Calculated properties

formula; case; functional; remark; ΔE_ads relative to the clean surface (positive = weaker adsorption) [eV]
adsorbed COOH on Mo(321) with preadsorbed (CH3)3CN at 3.0 per nm²; 1.67 nm² cell; rev-vdW-DF2; "this method missed its lab check on clean surfaces; the layer rearranges into a lower form than its reference; the search may have missed a lower arrangement of the layer; the clean surface's cell may differ in width"; 0.28